crystal; case; method; remark; bare-substrate work function [eV]
bare Cu(100) surface; ordered monolayer of the thiol C2H6S (R-SH → RS* + ½ H2, R = ethyl), 3.94 × 10¹⁴ molecules/cm², 1 per cell; r2SCAN+rVV10 on rev-vdW-DF2 geometries; not checked against measurements; 4.66
bare Au(111) surface; ordered monolayer of the thiol C10H5F17S (R-SH → RS* + ½ H2, R = 1H,1H,2H,2H-perfluorodecyl), 2.75 × 10¹⁴ molecules/cm², 1 per cell; optB88-vdW on rev-vdW-DF2 geometries; "not checked against measurements; noisy by about 0.05 eV; without the herringbone reconstruction"; 5.49
bare Ru(0001) surface; ordered monolayer of the carboxylic acid C3H6O2 (R-COOH → RCOO* + ½ H2, R = ethyl), 3.97 × 10¹⁴ molecules/cm², 1 per cell; optB88-vdW on rev-vdW-DF2 geometries; "not checked against measurements; noisy by about 0.05 eV"; 5.32
bare Ag(111) surface; ordered monolayer of the thiol C12H26S (R-SH → RS* + ½ H2, R = dodecyl), 4.63 × 10¹⁴ molecules/cm², 1 per cell; rev-vdW-DF2; not checked against measurements; 4.77
bare Mo(110); ordered monolayer of the amine C8H19N (R-NH2 → RNH2*, R = octyl), 4.77 molecules per nm², 1 per cell; optB88-vdW on rev-vdW-DF2 geometries; "not checked against measurements; noisy by about 0.05 eV"; 4.84
bare Ta(110) surface; ordered monolayer of the phosphonic acid C8H19O3P (R-PO(OH)2 → RPO3H* + ½ H2, R = octyl), 5.21 × 10¹⁴ molecules/cm², 2 per cell; optB88-vdW on rev-vdW-DF2 geometries; "not checked against measurements; noisy by about 0.05 eV"; 4.99
adsorbate-free TiN(100); ordered monolayer of the carboxylic acid C5H10O2 (R-COOH → RCOO* + ½ H2, R = butyl), 4.48 × 10¹⁴ molecules/cm², 2 per cell; optB88-vdW on rev-vdW-DF2 geometries; "not checked against measurements; noisy by about 0.05 eV"; 3.18
bare Ir(111) surface; ordered monolayer of the phosphonic acid C12H27O3P (R-PO(OH)2 → RPO3H* + ½ H2, R = dodecyl), 4.49 × 10¹⁴ molecules/cm², 2 per cell; r2SCAN+rVV10 on rev-vdW-DF2 geometries; not checked against measurements; 5.64
bare Co(0001) surface; ordered monolayer of the sulfonic acid C8H18O3S (R-SO3H → RSO3* + ½ H2, R = octyl), 4.76 × 10¹⁴ molecules/cm², 1 per cell; optB88-vdW on rev-vdW-DF2 geometries; "not checked against measurements; noisy by about 0.05 eV"; 5.23
bare W(110); ordered monolayer of the thiol C7H8S (R-SH → RS* + ½ H2, R = benzyl), 4.72 molecules per nm², 2 per cell; optB88-vdW on rev-vdW-DF2 geometries; "not checked against measurements; noisy by about 0.05 eV"; 5.06